First-principles data

Compound; System; Method; Remark; Quadrupole coupling C_Q of ¹⁷O [MHz]; Field-gradient asymmetry η
a-InGaZnO4; "O atom (bonded to 1 In and 2 Ga; 3.57 Å from the defect) at interstitial H (charge -1; as a hydroxyl; nearest metals Zn at 2.4 Å, Ga at 2.5 Å, Ga at 2.5 Å, In at 2.7 Å and Zn at 3.2 Å)"; r2SCAN; "such values missed their lab check; a learned potential made the glass; metals trap two of the electrons, and in HSE06 such forms are almost never as stable as charge +1; includes a lasting rearrangement of the glass"; 4.10; 0.30